At the r²SCAN+rVV10 level, a cubic LaSb(100)/orthorhombic BiVO₄(010) stack (remark: this method failed a lab check: work of separation) shows a work of separation of 0.77 J m-2.